Calculated properties

Within transition-state theory on r2SCAN+rVV10, the reaction PH3(g) + Cl* → PH2* + HCl(g) (exchange with a surface group; the two bonds swap partners) at a surface Sn atom next to Ge on Ge(001)-(2×1)-Cl surface (periodic surface cell, 2.56 nm²) (remark: not checked against measurements) is found to have a log10 of the reaction rate per free site in s⁻¹ from the gas at 1 Torr and 300 °C of -2.0, a log10 of the reaction rate per free site in s⁻¹ from the gas at 1 Torr and 400 °C of -1.4, a log10 of the reaction rate per free site in s⁻¹ from the gas at 1 Torr and 500 °C of -0.9, a common logarithm of the rate constant in s⁻¹ for the adsorbed reactant to cross the barrier at 300 °C of 6.7, a common logarithm of the rate constant in s⁻¹ for the adsorbed reactant to cross the barrier at 400 °C of 7.6 and a common logarithm of the rate constant in s⁻¹ for the adsorbed reactant to cross the barrier at 500 °C of 8.3.

Within transition-state theory on rev-vdW-DF2//r2SCAN+rVV10, the etch step (*O)2SiF2 + CF3(g) → (*O)SiF2(CF3) + *O• (CF3• breaking the Si-O back bond, from the Si side; once the site has reacted with 1 HF) on α-cristobalite SiO₂(101) with a surface fluorine density of 4.9 nm⁻² (supercell cross-section 1.63 nm²) (remark: r2SCAN+rVV10 missed its lab check on barriers; a lower path may exist; semilocal DFT tends to lower or remove radicals' barriers) is found to have a log10 of the reaction rate per free site in s⁻¹ from the gas phase at 1 Torr and 25 °C of -35.0, a log10 of the reaction rate per free site in s⁻¹ from the gas phase at 1 Torr and 250 °C of -19.1, a log10 of the reaction rate per free site in s⁻¹ from the gas phase at 1 Torr and 600 °C of -10.5, a log10 of the rate constant in s⁻¹ for passage from the adsorbed state through the TS at 25 °C of -26.7 and a log10 of the rate constant in s⁻¹ for passage from the adsorbed state through the TS at 250 °C of -10.2.

Within transition-state theory on rev-vdW-DF2//r2SCAN+rVV10, the reaction O-SiHCl2* + H2O → O-SiHCl(OH)* + HCl (co-reactant's ligand exchange; following O-H* + SiHCl3 → O-SiHCl2* + HCl; the grafted Si is bonded to one O of the surface) on hydroxylated α-Al2O3(0001), with 15.3 bridging OH per nm² (1.37 nm² cell) (remark: r2SCAN+rVV10 missed its lab check on barriers) is found to have a log10 of the reaction rate per free site (s⁻¹) from the gas phase at 1 Torr and 100 °C of 2.7, a log10 of the reaction rate per free site (s⁻¹) from the gas phase at 1 Torr and 200 °C of 2.4, a log10 of the reaction rate per free site (s⁻¹) from the gas phase at 1 Torr and 300 °C of 2.3, a log10 of the reaction rate per free site (s⁻¹) from the gas phase at 1 Torr and 400 °C of 2.3, a lg(k/s⁻¹) for passage over the barrier from the adsorbed state at 100 °C of 5.0 and a lg(k/s⁻¹) for passage over the barrier from the adsorbed state at 200 °C of 6.5.

Within transition-state theory on HSE06-D3(BJ)//r2SCAN+rVV10, the reaction H2(g) + CH3* → H* + CH4(g) (exchange with a surface group; the molecule's H atom bonds to the surface group's C atom, and the rest of the molecule stays on the surface) at a surface In atom on otherwise clean (110)-oriented InP surface (H on an adjacent P, 1.47 nm² surface cell) (remark: not checked against measurements) is found to have a log10 of the reaction rate per free site in s⁻¹ from the gas at 1 Torr and 400 °C of -5.6, a log10 of the reaction rate per free site in s⁻¹ from the gas at 1 Torr and 550 °C of -4.0 and a log10 of the reaction rate per free site in s⁻¹ from the gas at 1 Torr and 700 °C of -2.9.

The reaction N-SiH2Cl* + N → N-SiHCl* + NH (hydrogen abstraction by a radical; following N-H* + SiH2Cl2 → N-SiH2Cl* + HCl; the grafted Si is bonded to one NH of the surface) on β-Si3N4(0001) with 6.0 NH2 and 6.0 NH per nm² (1.50 nm² cell) was studied in transition-state theory on rev-vdW-DF2//r2SCAN+rVV10 (remark: not checked against measurements), where its log10 of the reaction rate per free site (s⁻¹) from the gas phase at 1 Torr and 100 °C equals 3.9, its log10 of the reaction rate per free site (s⁻¹) from the gas phase at 1 Torr and 200 °C equals 4.1, its log10 of the reaction rate per free site (s⁻¹) from the gas phase at 1 Torr and 300 °C equals 4.2, its log10 of the reaction rate per free site (s⁻¹) from the gas phase at 1 Torr and 400 °C equals 4.4 and its lg(k/s⁻¹) for passage over the barrier from the adsorbed state at 100 °C equals 10.0.

Within transition-state theory on rev-vdW-DF2//r2SCAN+rVV10, the ligand transfer F* + SiCl2(CH3)2 → Cl* + SiFCl(CH3)2, which hands Cl to a top Al atom (originally bonded to 5 F) on alpha-AlF₃(11-20) (1.39 nm^2 surface supercell) (remark: r2SCAN+rVV10 missed its lab check on barriers; the products lie above the transition state) is found to have a log10 of the reaction rate per free site (s⁻¹) from the gas at 1 Torr and 150 °C of 3.2, a log10 of the reaction rate per free site (s⁻¹) from the gas at 1 Torr and 250 °C of 2.4, a log10 of the reaction rate per free site (s⁻¹) from the gas at 1 Torr and 350 °C of 1.9, a lg(k/s⁻¹) at 150 °C, reactant already adsorbed of 5.6, a lg(k/s⁻¹) at 250 °C, reactant already adsorbed of 6.8 and a lg(k/s⁻¹) at 350 °C, reactant already adsorbed of 7.6.

The ligand transfer F* + SiBr4 → Br* + SiFBr3, which hands Br to a top Hf atom (originally bonded to 6 F) on HfF4(100) (1.52 nm² cell) was studied in transition-state theory on HSE06-D3(BJ)//r2SCAN+rVV10 (remark: r2SCAN+rVV10 missed its lab check on barriers), where its log10 of the reaction rate per free site (s⁻¹) from the gas at 1 Torr and 150 °C equals -3.9, its log10 of the reaction rate per free site (s⁻¹) from the gas at 1 Torr and 250 °C equals -3.2, its log10 of the reaction rate per free site (s⁻¹) from the gas at 1 Torr and 350 °C equals -2.7, its lg(k/s⁻¹) at 150 °C, reactant already adsorbed equals 1.8, its lg(k/s⁻¹) at 250 °C, reactant already adsorbed equals 3.7 and its lg(k/s⁻¹) at 350 °C, reactant already adsorbed equals 5.0.

Within transition-state theory on HSE06-D3(BJ)//r2SCAN+rVV10, the reaction O-AlEt2* + H2O → O-AlEt(OH)* + C2H6 (co-reactant's ligand exchange; following O-H* + AlEt3 → O-AlEt2* + C2H6; the grafted Al is bonded to two O of the surface) on monoclinic HfO₂(001) hydroxylated to 7.6 bridging OH/nm² (slab area 1.06 nm² per cell) (remark: r2SCAN+rVV10 missed its lab check on barriers; the barrier may be largely the molecule's release from another site) is found to have a log10 of the reaction rate per free site (s⁻¹) from the gas phase at 1 Torr and 200 °C of 3.0, a log10 of the reaction rate per free site (s⁻¹) from the gas phase at 1 Torr and 300 °C of 2.7, a log10 of the reaction rate per free site (s⁻¹) from the gas phase at 1 Torr and 400 °C of 2.5, a lg(k/s⁻¹) for passage over the barrier from the adsorbed state at 100 °C of 2.5, a lg(k/s⁻¹) for passage over the barrier from the adsorbed state at 200 °C of 4.4 and a lg(k/s⁻¹) for passage over the barrier from the adsorbed state at 300 °C of 5.6.